Relaxed structures from a DFT study of In on Zn's site in Zn4SeS3 (P-43m)

They can include metastable forms and reference structures, such as a clean host or a free molecule. Learned potentials proposed many of the starting structures, and made any amorphous part.

A periodic cell (InS18Se6Zn23, charge +1), relaxed in r2SCAN:
48
Lattice="-5.4591 -5.4591 5.4591 -5.4591 5.4591 5.4591 -5.4591 0 -10.9182" pbc="T T T"
Zn -6.897 1.372 -6.826
S -8.117 -2.654 -5.524
Se -10.915 0.008 -5.456
Se -5.446 0.009 -5.467
S -8.193 2.729 -5.45
In -9.531 -4.072 -4.074
Zn -9.513 1.395 -4.057
Zn -6.812 -1.352 -4.016
S -10.979 -2.653 -2.659
S -8.184 0.011 -2.726
S -2.733 -0.011 -2.74
S -10.905 2.73 -2.737
S -5.442 2.717 -2.723
Zn -6.809 -4.03 -1.354
Zn -9.475 -1.351 -1.352
Zn -4.058 -1.397 -1.395
Zn -12.279 1.373 -1.439
Zn -6.847 1.404 -1.393
Zn -9.532 4.011 -1.355
S -8.183 -2.728 0.005
Se -10.92 0.011 0.014
Se -5.454 0 -0.005
S -8.179 2.717 0.01
Zn -9.508 -4.059 1.403
Zn -12.267 -1.452 1.379
Zn -6.855 -1.38 1.395
Zn -9.507 1.403 1.411
Zn -4.07 1.404 1.386
Zn -6.855 4.053 1.4
S -5.459 -2.722 2.722
S -8.187 0 2.73
S -2.727 0.009 2.715
S -10.912 2.729 2.731
S -5.462 2.716 2.725
S -13.574 -0.067 2.795
Zn -6.91 -4.013 4.002
Zn -4.095 -1.355 4.017
Zn -4.032 4.011 4.019
Zn -9.514 -1.392 4.054
Zn -6.865 1.398 4.057
Se -5.55 5.378 5.369
S -8.192 -2.728 5.458
Se -10.909 -0.012 5.469
S -8.196 2.718 5.457
Zn -6.9 -1.358 6.822
Zn -9.528 1.404 6.856
Zn -6.901 4.01 6.889
S -8.199 0.007 8.193

A periodic cell (InS18Se6Zn23, charge -1), relaxed in r2SCAN:
48
Lattice="-5.4591 -5.4591 5.4591 -5.4591 5.4591 5.4591 -5.4591 0 -10.9182" pbc="T T T"
Zn -6.783 -1.335 -9.559
Zn -6.946 1.355 -6.848
S -8.031 -2.512 -5.821
Se -5.418 0 -5.5
S -8.243 2.683 -5.464
Se -10.773 -5.314 -5.322
Zn -6.857 -1.397 -4.111
Zn -9.527 1.367 -4.07
In -8.997 -3.6 -3.553
S -10.914 2.685 -2.783
S -5.459 -2.718 -2.729
S -8.203 -0.017 -2.743
S -2.67 -0.027 -2.709
S -5.382 2.616 -2.749
S -11.271 -2.535 -2.594
Zn -6.944 -4.084 -1.487
Zn -12.309 1.361 -1.495
Zn -9.587 -1.399 -1.409
Zn -4.046 -1.402 -1.404
Zn -6.877 1.39 -1.419
Zn -15.02 -1.34 -1.333
Zn -9.548 3.874 -1.326
S -8.212 -2.729 -0.016
Se -10.959 0.009 0.031
Se -5.467 -0.007 -0.006
S -8.178 2.629 0.09
Zn -9.438 -4.124 1.386
Zn -12.251 -1.578 1.358
Zn -6.902 -1.4 1.376
Zn -4.081 1.45 1.366
Zn -6.834 4.048 1.388
Zn -9.547 1.362 1.462
S -2.749 0.039 2.628
S -5.518 -2.724 2.697
S -8.196 -0.019 2.754
S -5.45 2.747 2.752
S -13.459 -0.464 2.921
Zn -4.111 -1.33 3.909
Zn -9.562 -1.411 4.038
Zn -6.794 -4.1 4.123
Zn -6.865 1.41 4.061
S -8.22 -2.73 5.405
Se -10.929 0.022 5.438
Se -5.484 -0.025 5.435
S -8.165 2.758 5.465
Zn -7.011 -1.332 6.81
Zn -9.557 1.45 6.831
S -8.29 0.044 8.166

A periodic cell (InS18Se6Zn23, charge -3), relaxed in r2SCAN with forces of up to 0.17 eV/Å left:
48
Lattice="-5.4591 -5.4591 5.4591 -5.4591 5.4591 5.4591 -5.4591 0 -10.9182" pbc="T T T"
Zn -9.45 3.963 -6.9
Zn -9.446 -1.389 -6.849
Zn -6.887 1.369 -6.84
S -7.825 -2.509 -5.709
Se -5.323 0.087 -5.503
Se -10.907 -0.016 -5.443
S -8.251 2.633 -5.401
In -9.787 -3.466 -4.076
Zn -6.743 -1.289 -4.071
Zn -9.533 1.395 -4.003
Zn -12.311 3.954 -4.035
S -5.438 -2.666 -2.7
S -2.717 -0.052 -2.679
S -8.123 0.073 -2.735
S -10.922 2.654 -2.699
S -5.419 2.693 -2.671
Zn -7.545 -3.633 -2.057
S -11.493 -2.121 -2.077
Zn -9.185 -1.882 -1.829
Zn -6.868 1.439 -1.355
Zn -9.476 3.987 -1.405
Zn -4.05 -1.42 -1.34
Zn -12.238 1.231 -1.35
Se -5.48 -0.03 0.037
Se -10.77 -0.008 0.078
S -8.183 2.709 0.08
S -8.108 -2.708 0.229
Zn -12.229 -1.462 1.331
Zn -4.041 1.374 1.355
Zn -6.799 4.093 1.377
Zn -9.436 -4.03 1.476
Zn -9.557 1.421 1.491
Zn -6.866 -1.373 1.553
S -13.651 -0.266 2.635
S -2.7 0.009 2.672
S -5.438 2.671 2.681
S -5.451 -2.724 2.838
S -8.188 0.04 2.84
Zn -6.818 -4.141 4.13
Zn -9.581 -1.352 4.145
Zn -6.837 1.436 4.112
Se -11.058 0.078 5.368
Se -5.515 5.192 5.363
S -8.183 -2.74 5.451
S -8.245 2.67 5.519
Zn -9.679 1.348 6.849
Zn -6.873 -1.426 6.868
S -8.293 0.065 8.168

A periodic cell (InS18Se6Zn23, charge -2, atomic moments summing to 0.6 μB), relaxed in r2SCAN:
48
Lattice="-5.4591 -5.4591 5.4591 -5.4591 5.4591 5.4591 -5.4591 0 -10.9182" pbc="T T T"
Zn -6.965 1.385 -6.858
S -7.976 -2.532 -5.688
Se -5.358 0.08 -5.551
S -8.27 2.7 -5.459
Se -10.913 -5.431 -5.414
Zn -6.759 -1.306 -4.132
Zn -9.533 1.407 -4.034
In -9.199 -3.755 -3.6
S -5.432 -2.681 -2.761
S -8.142 0.037 -2.774
S -2.701 -0.05 -2.69
S -5.389 2.647 -2.718
S -10.946 2.695 -2.749
S -11.368 -2.447 -2.553
Zn -7.209 -3.811 -1.652
Zn -9.264 -1.734 -1.648
Zn -4.063 -1.417 -1.383
Zn -12.269 1.318 -1.394
Zn -6.88 1.435 -1.402
Zn -9.518 3.918 -1.378
Se -10.823 -0.089 -0.064
Se -5.489 -0.011 0.006
S -8.196 2.651 0.093
S -8.149 -2.683 0.223
Zn -12.205 -1.537 1.287
Zn -1.388 -1.383 1.378
Zn -9.59 1.334 1.418
Zn -4.088 1.419 1.365
Zn -6.834 4.081 1.363
Zn -9.446 -4.099 1.458
Zn -6.865 -1.323 1.529
S -2.769 0.019 2.669
S -5.469 2.729 2.725
S -5.488 -2.7 2.794
S -8.226 0.043 2.815
S -13.357 -0.482 2.925
Zn -4.06 -1.358 4.033
Zn -6.855 -4.088 4.111
Zn -9.629 -1.347 4.09
Zn -6.873 1.445 4.091
Zn -4.122 4.092 4.087
S -8.261 -2.709 5.414
Se -11.025 0.111 5.408
Se -5.486 0.002 5.469
S -8.222 2.728 5.502
Zn -7.057 -1.299 6.811
Zn -9.637 1.417 6.855
S -8.312 0.087 8.201

A periodic cell (InS18Se6Zn23, atomic moments summing to 0.6 μB), relaxed in r2SCAN with forces of up to 0.16 eV/Å left:
48
Lattice="-5.4591 -5.4591 5.4591 -5.4591 5.4591 5.4591 -5.4591 0 -10.9182" pbc="T T T"
Zn -6.925 1.369 -6.824
Zn -9.527 4.061 -6.847
S -8.063 -2.563 -5.706
Se -5.422 0.01 -5.487
Se -10.885 -5.419 -5.434
S -8.219 2.716 -5.442
Zn -6.841 -1.376 -4.09
Zn -9.512 1.376 -4.062
Zn -12.297 4.067 -4.071
In -9.334 -3.883 -3.875
S -10.889 2.719 -2.766
S -5.484 -2.721 -2.724
S -8.196 -0.025 -2.737
S -2.711 -0.017 -2.731
S -5.41 2.657 -2.73
S -11.165 -2.566 -2.604
Zn -12.275 1.382 -1.466
Zn -6.843 -4.085 -1.385
Zn -9.549 -1.38 -1.382
Zn -4.059 -1.405 -1.402
Zn -6.872 1.384 -1.404
Zn -9.52 3.953 -1.336
S -8.19 -2.729 -0.028
Se -10.938 0.019 0.029
Se -5.464 -0.009 -0.01
S -8.18 2.665 0.061
Zn -9.471 -4.082 1.38
Zn -12.247 -1.506 1.378
Zn -6.891 -1.385 1.381
Zn -9.543 1.389 1.448
Zn -4.075 1.42 1.363
Zn -6.845 4.049 1.397
S -5.5 -2.721 2.703
S -8.201 -0.007 2.745
S -2.73 0.034 2.666
S -5.452 2.723 2.733
S -13.486 -0.263 2.879
Zn -4.101 -1.341 3.948
Zn -6.856 -4.062 4.063
Zn -9.536 -1.411 4.051
Zn -6.859 1.399 4.062
S -8.201 -2.73 5.433
Se -10.892 -0.004 5.48
Se -5.461 -0.011 5.451
S -8.183 2.733 5.46
Zn -6.963 -1.332 6.818
Zn -9.532 1.431 6.861
S -8.239 0.038 8.197

A periodic cell (InS36Se12Zn47, charge +1), relaxed in r2SCAN:
96
Lattice="5.4591 10.9182 5.4591 5.4591 5.4591 -10.9182 -5.4591 10.9182 -5.4591" pbc="T T T"
Zn 1.366 14.926 -12.276
Se 0.005 10.919 -10.916
S 2.737 13.636 -10.91
Se 0 16.384 -10.921
S 2.737 19.114 -10.902
Zn 4.002 9.562 -9.553
Zn 1.403 12.313 -9.514
Zn -1.41 14.973 -9.534
Zn 4.059 14.98 -9.512
Zn 1.404 17.776 -9.505
Zn 4.072 20.454 -9.502
S 2.723 10.925 -8.176
S 5.456 13.642 -8.191
S 0.007 13.661 -8.206
S 2.736 16.38 -8.189
S 5.457 19.102 -8.188
S 2.727 21.835 -8.184
S 5.456 24.555 -8.184
S 5.392 8.262 -8.115
Zn 1.385 9.513 -6.87
Zn -1.357 12.291 -6.918
Zn 4.058 12.327 -6.851
Zn 1.406 14.982 -6.865
Zn 6.845 14.972 -6.863
Zn 4.062 17.777 -6.854
Zn 1.389 20.435 -6.864
Zn 6.842 20.438 -6.871
Zn 3.998 6.832 -6.817
Zn 6.893 9.573 -6.794
Zn 4.05 23.22 -6.847
Se 0.002 5.459 -5.454
S 2.711 8.201 -5.451
Se -0.002 10.923 -5.459
S 2.721 13.65 -5.461
S 8.177 13.64 -5.458
S -2.657 13.722 -5.526
Se 0.019 16.391 -5.467
Se 5.461 16.375 -5.46
S 2.728 19.113 -5.467
S 8.174 19.106 -5.46
Se 5.45 10.933 -5.44
Zn 1.404 6.853 -4.055
Zn -1.357 9.466 -4.094
Zn 4.052 9.523 -4.053
In -4.073 12.302 -4.073
Zn 1.412 12.317 -4.054
Zn 4.054 14.976 -4.07
Zn 1.422 17.779 -4.06
Zn 6.843 17.772 -4.056
Zn 4.06 20.429 -4.079
Zn 6.858 12.32 -4.037
Zn 9.47 14.928 -4.018
Zn -1.336 15.033 -4.025
S -2.727 5.453 -2.726
S 2.744 5.466 -2.737
S 0.008 8.177 -2.722
S 5.456 8.19 -2.738
S -2.653 10.857 -2.653
S 2.728 10.921 -2.722
S 0.016 13.655 -2.722
S 5.451 13.654 -2.731
S -2.72 16.382 -2.719
S 2.734 16.376 -2.732
S 8.178 16.374 -2.73
S 0.001 19.098 -2.74
S 5.45 19.108 -2.733
S 2.729 21.834 -2.739
Zn 1.365 4.104 -1.457
Zn -1.404 6.851 -1.404
Zn 4.068 6.868 -1.4
Zn 1.405 9.52 -1.399
Zn 4.064 12.318 -1.396
Zn 1.417 14.994 -1.387
Zn 6.839 14.969 -1.399
Zn -1.383 17.783 -1.382
Zn 4.07 17.76 -1.409
Zn 1.441 20.387 -1.448
Zn -1.34 12.359 -1.34
Se 0.004 5.46 0.005
S 2.727 8.183 -0.003
Se 0.017 10.913 0.018
Se 5.458 10.916 0.003
S 2.73 13.643 0
S 8.185 13.648 -0.008
Se 0.009 16.383 0.009
S 2.734 19.095 -0.003
Zn 1.409 6.864 1.409
Zn 4.056 9.513 1.387
Zn 1.409 12.325 1.41
Zn 6.862 12.314 1.386
Zn 4.047 14.979 1.383
Zn 1.41 17.769 1.41
S 2.726 10.909 2.726
S 5.458 13.647 2.716
Zn 4.01 12.362 4.01
Se 5.376 10.839 5.376

A periodic cell (InS36Se12Zn47, charge -1), relaxed in r2SCAN:
96
Lattice="5.4591 10.9182 5.4591 5.4591 5.4591 -10.9182 -5.4591 10.9182 -5.4591" pbc="T T T"
S 2.889 15.975 -13.485
Zn 4 17.749 -12.375
Zn 1.359 14.824 -12.268
Zn 4.041 23.245 -12.335
Se -0.011 16.361 -10.964
S 2.746 13.571 -10.874
S 2.704 19.088 -10.904
Zn 3.935 9.568 -9.54
Zn 1.386 12.294 -9.524
Zn 6.847 12.294 -9.528
Zn -1.398 14.974 -9.542
Zn 4.065 14.967 -9.539
Zn 1.382 17.745 -9.532
Zn 4.036 20.421 -9.532
Zn 6.839 23.209 -9.536
S 0.04 13.663 -8.252
S 8.179 10.926 -8.195
S 2.664 10.954 -8.164
S 5.458 13.639 -8.196
S 2.724 16.364 -8.204
S 5.448 19.1 -8.205
S 2.706 21.833 -8.206
S 8.177 21.825 -8.199
S 5.42 24.522 -8.21
S 5.101 8.351 -8.021
Zn -1.353 12.291 -6.989
Zn 1.375 9.515 -6.856
Zn 6.822 9.494 -6.877
Zn 4.044 12.319 -6.866
Zn 1.382 14.983 -6.864
Zn 6.858 14.974 -6.873
Zn 4.045 17.769 -6.884
Zn 1.38 20.429 -6.882
Zn 6.84 20.424 -6.88
Zn 4.028 23.218 -6.872
Zn 3.931 6.832 -6.809
S -2.563 13.811 -5.817
Se -0.049 10.903 -5.47
S 2.706 13.641 -5.469
S 8.21 13.681 -5.458
Se 0.009 16.405 -5.456
Se 5.443 16.37 -5.476
S 2.72 19.105 -5.485
S 8.159 19.095 -5.489
Se 5.443 21.826 -5.474
S 2.666 8.203 -5.418
Se 5.458 10.948 -5.447
Se -5.304 11.071 -5.304
Zn 1.391 6.835 -4.072
Zn -1.353 9.366 -4.1
Zn 4.051 9.523 -4.075
Zn 1.384 12.286 -4.077
Zn 6.86 12.351 -4.072
Zn -1.422 14.95 -4.089
Zn 4.036 14.97 -4.078
Zn 9.589 15.046 -4.105
Zn 1.385 17.809 -4.057
Zn 6.851 17.765 -4.072
Zn 4.045 20.419 -4.079
In -3.541 12.812 -3.541
S 2.752 5.496 -2.795
S 5.448 8.181 -2.752
S 0.014 13.628 -2.751
S 2.712 16.373 -2.752
S 2.709 21.806 -2.762
S 0.041 8.113 -2.713
S 2.712 10.905 -2.734
S 5.432 13.646 -2.737
S 8.158 16.347 -2.746
S 0 19.138 -2.706
S 5.451 19.098 -2.744
Zn 1.378 4.111 -1.523
Zn -1.397 6.826 -1.396
Zn 4.051 6.858 -1.414
Zn 1.379 9.507 -1.395
Zn 4.034 12.31 -1.414
Zn 1.386 14.962 -1.423
Zn 6.838 14.96 -1.413
Zn 4.044 17.759 -1.43
Zn 1.353 20.505 -1.33
Se -0.004 5.413 -0.004
S 2.721 8.179 0.001
Se 0.009 10.932 0.01
Se 5.439 10.909 -0.015
S 2.713 13.642 -0.01
S 8.173 13.639 -0.007
Se -0.022 16.359 -0.022
Se 5.443 16.367 -0.015
S 2.705 19.063 -0.038
Zn 4.043 9.511 1.399
Zn 1.416 12.303 1.416
Zn 6.84 12.307 1.392
Zn 4.038 14.966 1.382
S 5.427 13.637 2.702
S 2.757 10.925 2.758
Zn 4.131 12.277 4.132

A periodic cell (InS36Se12Zn47, atomic moments summing to 0.6 μB), relaxed in r2SCAN:
96
Lattice="5.4591 10.9182 5.4591 5.4591 5.4591 -10.9182 -5.4591 10.9182 -5.4591" pbc="T T T"
Zn 1.386 14.878 -12.259
Se 0.003 16.382 -10.951
S 2.756 13.601 -10.885
S 2.714 19.1 -10.938
Zn 3.96 9.584 -9.539
Zn 1.396 12.311 -9.526
Zn -1.399 14.982 -9.548
Zn 4.072 14.973 -9.521
Zn 1.396 17.772 -9.528
Zn 4.047 20.43 -9.54
S 2.686 10.958 -8.164
S 5.468 13.649 -8.181
S 0.031 13.671 -8.241
S 2.732 16.377 -8.208
S 5.452 19.111 -8.205
S 2.722 21.833 -8.206
S 5.453 24.549 -8.196
S 5.207 8.341 -8.041
Zn -1.344 12.303 -6.963
Zn 1.375 9.524 -6.86
Zn 4.052 12.335 -6.851
Zn 1.397 14.985 -6.874
Zn 6.865 14.99 -6.857
Zn 4.049 17.779 -6.882
Zn 1.392 20.437 -6.873
Zn 6.845 20.433 -6.876
Zn 4.038 23.227 -6.875
Zn 3.959 6.841 -6.806
Zn 6.832 9.548 -6.839
S -2.578 13.802 -5.714
Se -0.03 10.924 -5.461
S 2.712 13.658 -5.46
S 8.207 13.671 -5.455
Se 0.029 16.416 -5.476
Se 5.446 16.381 -5.472
S 2.729 19.111 -5.479
S 8.171 19.11 -5.47
Se 5.452 21.837 -5.474
S 2.68 8.21 -5.432
Se -5.412 10.966 -5.416
Se 5.45 10.955 -5.432
Zn 1.389 6.849 -4.075
Zn -1.342 9.42 -4.081
Zn 4.046 9.525 -4.067
Zn 1.39 12.313 -4.066
Zn 6.866 12.344 -4.054
Zn -1.375 15.011 -4.091
Zn 4.047 14.98 -4.07
Zn 9.538 15.003 -4.051
Zn 1.404 17.806 -4.057
Zn 6.843 17.782 -4.067
Zn 4.048 20.436 -4.082
In -3.852 12.527 -3.856
S 2.748 5.496 -2.782
S 2.718 21.838 -2.754
S 0.03 8.139 -2.713
S 5.459 8.199 -2.75
S 2.712 10.918 -2.732
S -0.019 13.641 -2.748
S 5.44 13.649 -2.734
S 2.713 16.375 -2.742
S 8.166 16.377 -2.743
S 0.004 19.133 -2.718
S 5.447 19.116 -2.743
S -2.577 10.672 -2.58
Zn 1.379 4.123 -1.501
Zn -1.399 6.83 -1.399
Zn 4.062 6.87 -1.42
Zn 1.391 9.51 -1.4
Zn -1.379 12.303 -1.381
Zn 4.039 12.318 -1.411
Zn 1.38 14.973 -1.417
Zn 6.836 14.975 -1.416
Zn -1.413 17.785 -1.417
Zn 4.045 17.771 -1.428
Zn 1.411 20.46 -1.384
Se 0.005 5.441 0.003
S 2.731 8.185 -0.003
Se 0.029 10.92 0.025
Se 5.447 10.917 -0.016
S 2.715 13.654 -0.013
S 8.177 13.654 -0.017
Se -0.016 16.376 -0.018
Se 5.441 16.377 -0.016
S 2.724 19.088 -0.011
Zn 1.402 6.859 1.401
Zn 4.053 9.522 1.394
Zn 1.418 12.322 1.414
Zn 6.851 12.323 1.378
Zn 4.044 14.975 1.382
Zn 1.39 17.763 1.387
S 2.722 5.45 2.721
S 2.752 10.933 2.747
S 5.448 13.65 2.707
S 2.722 16.373 2.72
Zn 4.083 12.332 4.082

A periodic cell (InS18Se6Zn23, charge +1), relaxed in HSE06:
48
Lattice="-5.4591 -5.4591 5.4591 -5.4591 5.4591 5.4591 -5.4591 0 -10.9182" pbc="T T T"
Zn -6.897 1.374 -6.825
S -8.124 -2.661 -5.516
Se -10.915 0.005 -5.457
Se -5.444 0.011 -5.468
S -8.194 2.734 -5.45
In -9.533 -4.075 -4.076
Zn -9.516 1.394 -4.059
Zn -6.808 -1.354 -4.022
S -10.973 -2.662 -2.667
S -8.183 0.008 -2.728
S -2.733 -0.007 -2.738
S -10.907 2.735 -2.738
S -5.443 2.716 -2.723
Zn -6.807 -4.025 -1.35
Zn -9.479 -1.353 -1.352
Zn -4.055 -1.394 -1.394
Zn -12.278 1.374 -1.436
Zn -6.846 1.399 -1.391
Zn -9.53 4.014 -1.353
S -8.183 -2.726 0.006
Se -10.918 0.014 0.016
Se -5.456 -0.007 -0.004
S -8.178 2.714 0.011
Zn -9.507 -4.058 1.402
Zn -12.268 -1.444 1.384
Zn -6.857 -1.384 1.4
Zn -9.504 1.4 1.417
Zn -4.072 1.401 1.38
Zn -6.857 4.057 1.402
S -5.46 -2.727 2.723
S -8.185 -0.002 2.733
S -2.729 0.012 2.715
S -10.908 2.732 2.732
S -5.462 2.715 2.721
S -13.581 -0.054 2.794
Zn -6.906 -4.019 4.01
Zn -4.093 -1.358 4.017
Zn -4.033 4.014 4.012
Zn -9.516 -1.391 4.053
Zn -6.861 1.396 4.057
Se -5.543 5.38 5.373
S -8.192 -2.727 5.456
Se -10.911 -0.015 5.468
S -8.197 2.716 5.454
Zn -6.9 -1.359 6.824
Zn -9.531 1.401 6.851
Zn -6.906 4.015 6.884
S -8.198 0.011 8.191

A periodic cell (InS18Se6Zn23, charge -1), relaxed in HSE06:
48
Lattice="-5.4591 -5.4591 5.4591 -5.4591 5.4591 5.4591 -5.4591 0 -10.9182" pbc="T T T"
Zn -6.777 -1.326 -9.561
Zn -6.937 1.349 -6.85
S -8.051 -2.527 -5.808
Se -5.416 -0.001 -5.493
S -8.247 2.683 -5.472
Se -10.752 -5.296 -5.298
Zn -6.861 -1.405 -4.11
Zn -9.528 1.365 -4.074
In -9.013 -3.605 -3.569
S -10.918 2.685 -2.789
S -5.451 -2.714 -2.722
S -8.202 -0.018 -2.741
S -2.666 -0.023 -2.704
S -5.383 2.616 -2.746
S -11.258 -2.546 -2.608
Zn -6.947 -4.087 -1.492
Zn -12.313 1.358 -1.489
Zn -9.583 -1.407 -1.41
Zn -4.045 -1.395 -1.397
Zn -6.879 1.39 -1.416
Zn -15.023 -1.329 -1.326
Zn -9.555 3.877 -1.328
S -8.204 -2.729 -0.01
Se -10.962 0.006 0.027
Se -5.473 -0.005 -0.008
S -8.178 2.633 0.096
Zn -12.254 -1.577 1.35
Zn -9.438 -4.125 1.385
Zn -6.9 -1.393 1.378
Zn -4.086 1.448 1.363
Zn -6.828 4.054 1.385
Zn -9.553 1.358 1.457
S -2.751 0.039 2.629
S -5.522 -2.727 2.697
S -8.198 -0.015 2.756
S -5.448 2.751 2.755
S -13.476 -0.455 2.901
Zn -4.116 -1.335 3.913
Zn -9.567 -1.408 4.04
Zn -6.781 -4.107 4.133
Zn -6.859 1.408 4.064
S -8.221 -2.735 5.399
Se -10.928 0.03 5.436
Se -5.482 -0.026 5.437
S -8.158 2.76 5.466
Zn -7.007 -1.337 6.804
Zn -9.555 1.45 6.83
S -8.287 0.042 8.164

A periodic cell (InS18Se6Zn23, net moment 1 μB), relaxed in HSE06:
48
Lattice="-5.4591 -5.4591 5.4591 -5.4591 5.4591 5.4591 -5.4591 0 -10.9182" pbc="T T T"
Zn -6.845 -1.383 -9.524
Zn -6.933 1.37 -6.823
S -8.065 -2.562 -5.698
Se -5.434 0.009 -5.481
Se -10.877 -5.406 -5.42
S -8.226 2.716 -5.441
Zn -6.841 -1.376 -4.077
Zn -9.525 1.376 -4.062
In -9.315 -3.865 -3.853
S -10.901 2.721 -2.765
S -5.475 -2.724 -2.724
S -8.199 -0.016 -2.736
S -2.707 -0.019 -2.723
S -5.412 2.662 -2.729
S -11.162 -2.569 -2.604
Zn -12.28 1.377 -1.465
Zn -6.853 -4.078 -1.392
Zn -14.98 -1.384 -1.384
Zn -9.546 -1.378 -1.384
Zn -4.065 -1.396 -1.4
Zn -6.868 1.386 -1.406
Zn -9.533 3.949 -1.332
S -8.199 -2.731 -0.021
Se -10.939 0.014 0.026
Se -5.467 -0.002 -0.003
S -8.175 2.669 0.058
Zn -9.473 -4.089 1.39
Zn -12.254 -1.508 1.378
Zn -6.89 -1.388 1.379
Zn -9.537 1.385 1.443
Zn -4.08 1.43 1.373
Zn -6.844 4.049 1.402
S -5.5 -2.717 2.707
S -8.195 -0.006 2.742
S -2.739 0.037 2.67
S -5.453 2.735 2.748
S -13.499 -0.263 2.88
Zn -9.54 -1.401 4.047
Zn -4.107 -1.333 3.956
Zn -6.853 -4.06 4.065
Zn -6.863 1.402 4.062
S -8.209 -2.727 5.43
Se -10.904 0 5.474
Se -5.473 -0.007 5.451
S -8.181 2.746 5.457
Zn -6.966 -1.334 6.82
Zn -9.539 1.441 6.852
S -8.243 0.044 8.187

A periodic cell (InS18Se6Zn23, charge -2, net moment 1 μB), relaxed in HSE06:
48
Lattice="-5.4591 -5.4591 5.4591 -5.4591 5.4591 5.4591 -5.4591 0 -10.9182" pbc="T T T"
Zn -6.957 1.378 -6.868
S -7.977 -2.537 -5.679
Se -5.369 0.071 -5.548
S -8.261 2.696 -5.466
Se -10.897 -5.423 -5.398
Zn -6.769 -1.309 -4.119
Zn -9.54 1.409 -4.04
In -9.207 -3.765 -3.617
S -5.427 -2.681 -2.758
S -8.148 0.049 -2.772
S -2.699 -0.052 -2.693
S -5.401 2.644 -2.722
S -10.949 2.693 -2.741
S -11.348 -2.444 -2.548
Zn -7.212 -3.802 -1.655
Zn -9.255 -1.727 -1.646
Zn -4.057 -1.416 -1.376
Zn -12.276 1.311 -1.394
Zn -6.884 1.433 -1.392
Zn -9.517 3.921 -1.376
Se -10.808 -0.098 -0.088
Se -5.484 -0.009 0.01
S -8.201 2.651 0.096
S -8.148 -2.687 0.225
Zn -12.203 -1.526 1.279
Zn -9.589 1.326 1.42
Zn -4.081 1.425 1.366
Zn -6.833 4.086 1.352
Zn -9.453 -4.11 1.453
Zn -6.861 -1.322 1.529
S -2.772 0.01 2.668
S -5.469 2.735 2.716
S -5.492 -2.704 2.798
S -8.223 0.04 2.825
S -13.354 -0.471 2.926
Zn -4.064 -1.362 4.04
Zn -6.854 -4.095 4.118
Zn -9.639 -1.347 4.089
Zn -6.868 1.451 4.092
Zn -4.122 4.092 4.089
S -8.257 -2.701 5.41
Se -11.043 0.124 5.39
Se -5.492 0.002 5.466
S -8.223 2.724 5.509
Zn -7.049 -1.296 6.816
Zn -6.842 4.076 6.838
Zn -9.646 1.414 6.853
S -8.317 0.083 8.2

A periodic cell (InS18Se6Zn23, charge +1), relaxed in DD-RSH-CAM:
48
Lattice="-5.4591 -5.4591 5.4591 -5.4591 5.4591 5.4591 -5.4591 0 -10.9182" pbc="T T T"
Zn -6.895 1.376 -6.826
S -8.129 -2.666 -5.51
Se -10.914 0.004 -5.456
Se -5.445 0.012 -5.469
S -8.194 2.737 -5.45
In -9.533 -4.073 -4.076
Zn -9.516 1.395 -4.059
Zn -6.809 -1.355 -4.023
S -10.966 -2.666 -2.672
S -8.184 0.008 -2.729
S -2.732 -0.009 -2.737
S -10.907 2.737 -2.739
S -5.444 2.717 -2.722
Zn -6.808 -4.026 -1.352
Zn -9.479 -1.354 -1.353
Zn -4.055 -1.395 -1.395
Zn -12.279 1.377 -1.435
Zn -6.846 1.398 -1.391
Zn -9.529 4.017 -1.355
S -8.184 -2.727 0.006
Se -10.92 0.014 0.015
Se -5.457 -0.008 -0.004
S -8.177 2.715 0.01
Zn -9.508 -4.06 1.403
Zn -12.269 -1.441 1.385
Zn -6.856 -1.386 1.399
Zn -9.504 1.399 1.416
Zn -4.073 1.4 1.381
Zn -6.856 4.056 1.402
S -5.458 -2.728 2.723
S -8.184 -0.004 2.733
S -2.728 0.012 2.715
S -10.908 2.731 2.731
S -5.463 2.716 2.722
S -13.586 -0.046 2.788
Zn -6.905 -4.019 4.011
Zn -4.092 -1.359 4.018
Zn -4.034 4.016 4.013
Zn -9.515 -1.392 4.054
Zn -6.86 1.394 4.057
Se -5.541 5.384 5.376
S -8.192 -2.728 5.458
Se -10.912 -0.016 5.466
S -8.196 2.716 5.453
Zn -6.899 -1.36 6.826
Zn -9.531 1.4 6.85
Zn -6.905 4.016 6.883
S -8.198 0.012 8.192

A periodic cell (InS18Se6Zn23, charge -1), relaxed in DD-RSH-CAM:
48
Lattice="-5.4591 -5.4591 5.4591 -5.4591 5.4591 5.4591 -5.4591 0 -10.9182" pbc="T T T"
Zn -6.767 -1.322 -9.55
Zn -6.935 1.334 -6.852
S -8.06 -2.54 -5.803
Se -5.424 -0.009 -5.482
S -8.245 2.676 -5.478
Se -10.735 -5.281 -5.283
Zn -6.873 -1.421 -4.093
Zn -9.527 1.364 -4.073
In -9.009 -3.607 -3.568
S -10.923 2.68 -2.784
S -5.439 -2.714 -2.72
S -8.202 -0.008 -2.738
S -2.65 -0.024 -2.686
S -5.381 2.616 -2.749
S -11.252 -2.562 -2.622
Zn -6.966 -4.074 -1.511
Zn -12.316 1.343 -1.49
Zn -9.57 -1.423 -1.424
Zn -4.045 -1.392 -1.394
Zn -6.88 1.4 -1.418
Zn -15.012 -1.325 -1.32
Zn -9.561 3.872 -1.322
S -8.21 -2.732 0
Se -10.953 -0.001 0.018
Se -5.475 0 -0.002
S -8.173 2.635 0.1
Zn -12.251 -1.582 1.341
Zn -9.431 -4.135 1.395
Zn -6.905 -1.393 1.378
Zn -4.093 1.456 1.37
Zn -6.827 4.061 1.381
Zn -9.552 1.355 1.458
S -2.755 0.037 2.624
S -5.522 -2.728 2.691
S -8.192 -0.012 2.76
S -5.45 2.767 2.765
S -13.492 -0.456 2.885
Zn -4.12 -1.337 3.91
Zn -9.572 -1.404 4.035
Zn -6.774 -4.096 4.141
Zn -6.86 1.415 4.063
S -8.229 -2.735 5.397
Se -10.938 0.038 5.419
Se -5.484 -0.026 5.436
S -8.145 2.776 5.468
Zn -7.011 -1.34 6.798
Zn -9.555 1.458 6.815
S -8.297 0.04 8.154
